Ge(100)-(2×1), with one H on each dimer atom, after adsorbing 0.8 HF per nm², 1.28 nm² cell by r2SCAN+rVV10 (remark: a rebuilt layer, which a real surface needn't reach; from a provisional projection) -> average F–Ge ICOHP of added F bonded to 1 Ge -6.66 eV, mean ICOBI per F–Ge bond, added F with 1 Ge neighbours 0.65